We ran r²SCAN on Ti2N (space group P-3m1) and found that its lightness (L*) is 76, its a* (CIELAB colour) is 1, its b* value is 5 and its chroma C* is 5.
When Sc5Pd4Al (space group P4/mmm) is calculated with r²SCAN, the lightness (L*) is 74, the a* (CIELAB colour) is 1, the b* value is 17 and the chroma C* is 17.
When ZrCu2P2 (space group P-3m1) is calculated with r²SCAN, the lightness (L*) is 73, the a* (CIELAB colour) is -1, the b* value is -3 and the chroma C* is 3.
When Ba2AuZn5 (space group Cmcm) is calculated with r²SCAN, the lightness (L*) is 85, the a* (CIELAB colour) is -1, the b* value is 10 and the chroma C* is 10.
When Pt7Bi (space group Fm-3m) is calculated with r²SCAN, the lightness (L*) is 81, the a* (CIELAB colour) is 2, the b* value is 1 and the chroma C* is 2.
When Sr2Pd2Ag3 (space group C2/m) is calculated with r²SCAN, the lightness (L*) is 75, the a* (CIELAB colour) is 3, the b* value is 5 and the chroma C* is 6.
When CaCo4P2 (space group P42/mnm) is calculated with r²SCAN, the lightness (L*) is 78, the a* (CIELAB colour) is 3, the b* value is 1 and the chroma C* is 3.
When YIr2AlB (space group Cmcm) is calculated with r²SCAN, the lightness (L*) is 73, the a* (CIELAB colour) is 2, the b* value is 2 and the chroma C* is 3.
When Ca2Ir2ZnAl (space group Ibam) is calculated with r²SCAN, the lightness (L*) is 81, the a* (CIELAB colour) is 2, the b* value is 3 and the chroma C* is 4.
When AgAu6Sb (space group Fmmm) is calculated with r²SCAN, the lightness (L*) is 86, the a* (CIELAB colour) is 1, the b* value is 6 and the chroma C* is 6.
We ran r²SCAN on LaMgPd4Zn2 (space group R-3m) and found that its lightness (L*) is 82, its a* (CIELAB colour) is 4, its b* value is 11 and its chroma C* is 11.
We ran r²SCAN on Ca2Cu3AgGa4 (space group P-4m2) and found that its lightness (L*) is 90, its a* (CIELAB colour) is -2, its b* value is 7 and its chroma C* is 7.
We ran r²SCAN on La2Pt2Ga (space group Cmmm) and found that its lightness (L*) is 74, its a* (CIELAB colour) is 6, its b* value is 4 and its chroma C* is 7.
When HfRu2Zn (space group P4/mmm) is calculated with r²SCAN, the lightness (L*) is 66, the a* (CIELAB colour) is 4, the b* value is -10 and the chroma C* is 11.
When La2Pd4GaSn (space group P-3m1) is calculated with r²SCAN, the lightness (L*) is 66, the a* (CIELAB colour) is 9, the b* value is -1 and the chroma C* is 9.
When Ca9Bi3N2 (space group P-3m1) is calculated with r2SCAN+rVV10, the lightness (L*) is 55, the a* (CIELAB colour) is 0.00, the b* value is -19 and the chroma C* is 19.
We ran r²SCAN on TiCoRhGa (space group F-43m) and found that its lightness (L*) is 76, its a* (CIELAB colour) is -2, its b* value is -3 and its chroma C* is 4.
We ran r²SCAN on Sc5Ni4Rh (space group P4/mmm) and found that its lightness (L*) is 66, its a* (CIELAB colour) is 9, its b* value is 1 and its chroma C* is 9.
We ran r²SCAN on Hf2GeAs (space group P4/mmm) and found that its lightness (L*) is 72, its a* (CIELAB colour) is -2, its b* value is -2 and its chroma C* is 3.
When MgZrCu2 (space group P63/mmc) is calculated with r²SCAN, the lightness (L*) is 75, the a* (CIELAB colour) is -1, the b* value is 1 and the chroma C* is 1.
We ran r²SCAN on BaCaMgSn2 (space group I-4m2) and found that its lightness (L*) is 73, its a* (CIELAB colour) is -1, its b* value is 1 and its chroma C* is 1.
We ran r²SCAN on Pd8Bi (space group I4/mmm) and found that its lightness (L*) is 84, its a* (CIELAB colour) is 0.00, its b* value is 4 and its chroma C* is 4.
We ran r²SCAN on Au3GaSb (space group P21/m) and found that its lightness (L*) is 83, its a* (CIELAB colour) is 0.00, its b* value is 3 and its chroma C* is 3.
When YPd7Sb2 (space group I4/mmm) is calculated with r²SCAN, the lightness (L*) is 80, the a* (CIELAB colour) is 1, the b* value is 2 and the chroma C* is 3.
We ran r²SCAN on Nb14ZnSn (space group P4/mmm) and found that its lightness (L*) is 82, its a* (CIELAB colour) is 1, its b* value is 6 and its chroma C* is 6.
When TiVB4 (space group P6/mmm) is calculated with r²SCAN, the lightness (L*) is 77, the a* (CIELAB colour) is -1, the b* value is 1 and the chroma C* is 1.
When Sr2FeAlO6 (space group Fm-3m) is calculated with r2SCAN+U, the lightness (L*) is 65, the a* (CIELAB colour) is -3, the b* value is 8 and the chroma C* is 9.
When ScFeZn4 (space group F-43m) is calculated with r²SCAN, the lightness (L*) is 79, the a* (CIELAB colour) is 1, the b* value is 1 and the chroma C* is 1.
We ran r²SCAN on V4SnSiC2 (space group P-6m2) and found that its lightness (L*) is 76, its a* (CIELAB colour) is 1, its b* value is 6 and its chroma C* is 6.
We ran r²SCAN on La2Au3Al6 (space group P-62m) and found that its lightness (L*) is 77, its a* (CIELAB colour) is -4, its b* value is 0.00 and its chroma C* is 4.
We ran r²SCAN on Sr2Pt3SnGe4 (space group P-4m2) and found that its lightness (L*) is 78, its a* (CIELAB colour) is -2, its b* value is 8 and its chroma C* is 8.
We ran r²SCAN on YPt2Al5 (space group Immm) and found that its lightness (L*) is 82, its a* (CIELAB colour) is -1, its b* value is -2 and its chroma C* is 2.